Formula, Symmetry, Method, Remark, Result, measured
Sc3Rh, Pnma, r2SCAN, -, enthalpy of formation -0.6 eV/atom, -
Ca2PdAg, P21/m, r2SCAN, -, modulus of rigidity 19.8 GPa; elastic modulus 52.0 GPa; Poisson ratio 0.31; density 4.91 g/cc; bulk modulus 45.1 GPa; universal anisotropy index (5G_V/GR + KV/KR − 6) 0.60, -
dipotassium trimolybdate, "C2/c, monoclinic", r2SCAN, -, elastic modulus c44 9.3 GPa; elastic modulus c55 23.0 GPa; elastic modulus c66 7.3 GPa; elastic modulus c15 -4.0 GPa; elastic modulus c25 -2.7 GPa; elastic modulus c35 -5.5 GPa, -
La3Ga3Ge, Imm2, r2SCAN, -, mean Bader atomic volume of lanthanum 26.1 Å3; mean Bader atomic volume of gallium 26.2 Å3; mean Bader atomic volume of germanium 26.1 Å3, -
PdLa3Ge3, "Imm2, orthorhombic", r2SCAN, -, mean Bader atomic volume of lanthanum 24.6 Å3; mean Bader atomic volume of palladium 23.5 Å3; mean Bader atomic volume of germanium 27.1 Å3, -
CuAuO2, C2/m, HSE06, -, calculated energy band gap 0.0 eV, -
MnSb2O6Se, "C2/c, monoclinic", HSE06, -, calculated energy band gap 3.2 eV, -
CrVNb6, "I4/mmm, tetragonal", r2SCAN, -, volume-normalized absorption cross section of a small nanosphere in water (400–700 nm) 12 μm²/μm³; volume-normalized absorption cross section of a small nanosphere in water (700–1350 nm) 3.6 μm²/μm³, -
Sc2PtAl3, P63/mmc, r2SCAN, "metallic, and in good metals electrons carry most of the heat", bulk/shear modulus ratio 1.44; vl 6.31 km s⁻¹; transverse sound velocity 3.79 km s⁻¹; average speed of sound 4.19 km s⁻¹; Debye characteristic temperature 483 K; glass limit of κ_lat 1.2 W m-1 K-1, -
AuFeLa2C, "P4/mmm, tetragonal", r2SCAN, -, (ρλ)_max (worst transport axis) 29.1 ×10⁻¹⁶ Ω m², -
ZnCo3Y3, "Cmcm, orthorhombic", r2SCAN, -, density of states at the Fermi level 0.56 per eV per atom, -
Ti3Sc5N8, "R-3m, rhombohedral", r2SCAN, -, volume-normalized absorption cross section of a small nanosphere in water (400–700 nm) 11 μm²/μm³; volume-normalized absorption cross section of a small nanosphere in water (700–1350 nm) 27 μm²/μm³, -
In3CuLa12, "P4/mmm, tetragonal", r2SCAN, -, nearest-neighbour La–Cu distance 3.43 angstrom; shortest La–La distance 3.43 angstrom; nearest-neighbour La–In distance 3.58 angstrom, -
InZnON, "Pmc2_1, orthorhombic", r2SCAN, -, bulk/shear modulus ratio 3.01; vl 5.55 km s⁻¹; transverse sound velocity 2.66 km s⁻¹; average speed of sound 2.99 km s⁻¹; Debye characteristic temperature 373 K; glass limit of κ_lat 1.1 W m-1 K-1, -
C14H14Cl4O, P-1, r2SCAN+rVV10 shifted to the HSE06 gap, -, refractive index at 589 nm in a direction 36° from the b axis 1.70; principal refractive index at 589 nm (36° from a) 1.73; refractive index at 3° from [001] at a wavelength of 589 nm 1.77, -
Cs2HfSeS2, Cmcm, r2SCAN+rVV10, -, density-of-states mass of conduction electrons 1.6 mₑ; effective conduction band density of states (300 K) 4.9e+19 cm^-3; energy of the next conduction band above the lowest one 0.87 eV; effective mass (holes) 0.94 mₑ; hole density-of-states effective mass 1.7 mₑ; hole effective density of states (Nv) at 300 K 5.5e+19 cm^-3, -
In2ZnCu5, "P4/mmm, tetragonal", r2SCAN, -, Re εr at 633 nm wavelength -0.24; ε″(633 nm) 13, -
Pd8Ti, "I4/mmm, tetragonal", r2SCAN, -, wavelength of the dip in R(λ) 580 nm; minimum reflectance of the dip 64 %, -
Rb2Te2, "P-62m, hexagonal", r2SCAN+rVV10 shifted to the HSE06 gap, -, calculated offset of the absorption onset above the band gap 1.96 eV; energy at which direct absorption first reaches 10 per micrometre 3.22 eV; optical absorption coefficient for vertical transitions at a wavelength of 589 nm 0.29 per μm; limiting efficiency of a 0.5-micrometre-thick solar cell based on the direct absorption spectrum 4.4 %, -
Ni3Co2, "I4/mmm, tetragonal", r2SCAN, -, magnetic polarization J 1.29 T; spin polarization at the Fermi level -63 %, "Ni0.6Co0.4 (alloy, fcc, Fm-3m): saturation magnetisation = 1.16 T"
Y2Te3, P21/m, r2SCAN+rVV10 shifted to the HSE06 gap, -, RI (long-wavelength limit) 2.83; electronic part of the relative permittivity (εel) 8.00; index of refraction at 589 nm 3.55; optical anisotropy Δn in the long-wavelength limit 0.115; birefringence at 589 nm 0.398; energy at which direct absorption first reaches 1 per micrometre 1.93 eV, -
C7H7BrOS, "P2_12_12_1, orthorhombic", r2SCAN, -, r2SCAN gap without SOC 3.68 eV, -
YIrSi2, Cmcm, r2SCAN, -, nearest-neighbour Ir–Si distance 2.33 angstrom; nearest-neighbour Y–Si distance 3.14 angstrom, -
RbCuThSe3, Cmcm, r2SCAN+rVV10, -, a-axis electron effective mass 0.58 mₑ; effective electron mass in the b direction 1.2 mₑ; me*[001] 1.7 mₑ, -
RaLaF5, C2/c, r2SCAN shifted to the HSE06 gap, -, principal refractive index at 589 nm (36° from a) 1.56; refractive index at 38° from [001] at a wavelength of 589 nm 1.57; refractive index nb at 589 nm 1.58, -
pyrite-type nickel disulphide, "Pa-3, cubic", r2SCAN, -, density-of-states mass of conduction electrons 2.0 mₑ; effective conduction band density of states (300 K) 7.2e+19 cm^-3; gap to the next-higher conduction band in the same spin channel 0.20 eV; effective mass (holes) 0.87 mₑ; hole density-of-states effective mass 1.7 mₑ; hole effective density of states (Nv) at 300 K 5.5e+19 cm^-3, -
RaHI, P4/nmm, r2SCAN+rVV10, -, mean Bader atomic volume of radium 31.3 Å3; mean Bader atomic volume of hydrogen 13.1 Å3; mean Bader atomic volume of iodine 48.0 Å3, -
Ru2Ag2O7, "C2/m, monoclinic", r2SCAN, -, elastic modulus c44 8.0 GPa; elastic modulus c55 21.3 GPa; elastic modulus c66 10.8 GPa; elastic modulus c15 -19.4 GPa; elastic modulus c25 0.6 GPa; elastic modulus c35 -8.1 GPa, -
Al2ZnLa, "Pnma, orthorhombic", r2SCAN, -, Re εr at 633 nm wavelength 5.0; ε″(633 nm) 22, -
Zr4SiC2As, P-6m2, r2SCAN, -, enthalpy of formation -1.0 eV/atom, -
InSc2Y, "I-4m2, tetragonal", r2SCAN, -, width of the hyperbolic frequency range 0.00 eV; average interband ε₂ between 800 and 2500 nm 34, -
Cu3Te2, P4mm, r2SCAN, -, calculated SOC-corrected band gap 0.00 eV, -